First-principles data

Calculations on VIr3 [Pm-3m] with OFR2 yield a density of states within about 0.4 eV of the Fermi level of 0.629 states/eV per atom. With WC, we obtain for HfNi₂Ru₄Zn [No. 38] a density of states within about 0.4 eV of the Fermi level of 0.977 states/eV per atom. With LDA, we obtain for substitutional indium on the zirconium site in Se₃TeWZr [No. 164] (25% In) a density of states within about 0.4 eV of the Fermi level of 0.309 states/eV per atom. With r2SCAN, we obtain for a neutral platinum-site vacancy in Ga₆PtSr [No. 123] (32-atom cell) a density of states within about 0.4 eV of the Fermi level of 0.280 states/eV per atom. With HISS, we obtain for Bi substituting for Se (next to 3 Hf) in HfZrSe2Te2 [P-3m1] (1 in 16) a density of states within about 0.4 eV of the Fermi level of 0.115 states/eV per atom. With PBEsol, we obtain for Zr substituting for Hf in YHfGe [P4/nmm] (1 in 8) a density of states within about 0.4 eV of the Fermi level of 0.810 states/eV per atom. With HISS, we obtain for a neutral H vacancy (4-fold site) in LuCoH3 [Cmcm] (30-atom cell) a density of states within about 0.4 eV of the Fermi level of 0.089 states/eV per atom. With r2SCAN-L, we obtain for a neutral oxygen-site vacancy in OZr₂ [No. 164] (27-atom cell) a density of states within about 0.4 eV of the Fermi level of 0.450 states/eV per atom. Calculations on substitutional lithium on the zinc site in Ge₂Mg₂SrZn₂ [No. 166] (1 in 8) with vdW-DF-C09 (remark: doubtful) yield a density of states within about 0.4 eV of the Fermi level of 0.237 states/eV per atom. Calculations on Cr₂MnTa₃ [No. 65] with PBEsol yield a density of states within about 0.4 eV of the Fermi level of 0.802 states/eV per atom and an energy of mixing from Cr5Mn and Ta5Mn in the Cmmm structure of -103.7 meV/atom. Calculations on substitutional yttrium on the lanthanum site (next to 1 Ga and 7 Zn) in GaLa₄Zn₃ [No. 166] (1 in 16) with r2SCAN yield a density of states within about 0.4 eV of the Fermi level of 0.891 states/eV per atom. With HSE06, we obtain for Pd₉Ta₂Zn [No. 123] a density of states within about 0.4 eV of the Fermi level of 0.308 states/eV per atom. Calculations on ScTe [No. 225] with r2SCAN yield a density of states within about 0.4 eV of the Fermi level of 0.811 states/eV per atom. Calculations on Sc₃SiTe₂ [No. 12] with PBEsol yield a density of states within about 0.4 eV of the Fermi level of 0.397 states/eV per atom. Calculations on a neutral Cu-on-Ni antisite in Ni2CuSb [Fm-3m] (32-atom cell) with HSE12s yield a density of states within about 0.4 eV of the Fermi level of 0.309 states/eV per atom. With HISS, we obtain for HfMgPt₂Sr [No. 119] a density of states within about 0.4 eV of the Fermi level of 0.464 states/eV per atom. With SCAN, we obtain for substitutional cobalt on the nickel site (6-fold site) in AgAl₃Ni₂ [No. 156] (1 in 8) a density of states within about 0.4 eV of the Fermi level of 0.505 states/eV per atom. Calculations on substitutional yttrium on the strontium site in ordered Sr₂Sb₀.₅As₀.₅ [No. 123] (1 in 16) with r2SCAN (remark: doubtful: the average over energy may be far from the value at the Fermi level itself, and can even change the other way) yield a density of states within about 0.4 eV of the Fermi level of 0.488 states/eV per atom. With BLYP, we obtain for Al₃CoIr₂ [No. 123] a density of states within about 0.4 eV of the Fermi level of 0.287 states/eV per atom, a spin polarisation near the Fermi level of 8.02 % and a largest spin moment on one atom of 0.323 μB. Calculations on substitutional gold on the platinum site in CuPtZr₄ [No. 123] (1 in 4) with HSE03 yield a density of states within about 0.4 eV of the Fermi level of 0.572 states/eV per atom. With r2SCAN, we obtain for substitutional germanium on the aluminum site in AlB₆Cr₄ MAB phase (1 in 4) a density of states within about 0.4 eV of the Fermi level of 0.462 states/eV per atom. Calculations on Al₆CoRh₃Ru₂ [No. 139] with LAK (remark: doubtful) yield a density of states within about 0.4 eV of the Fermi level of 0.243 states/eV per atom. Calculations on substitutional silicon on the arsenic site (site 2 of 2) in As₃Cs₂Mo₃ [No. 187] (1 in 12) with HSE12s yield a density of states within about 0.4 eV of the Fermi level of 0.351 states/eV per atom. With r2SCAN, we obtain for MnPd6Bi [P4/mmm] a density of states within about 0.4 eV of the Fermi level of 0.592 states/eV per atom, a spin polarisation near the Fermi level of -1.76 % and a largest spin moment on one atom of 4.325 μB.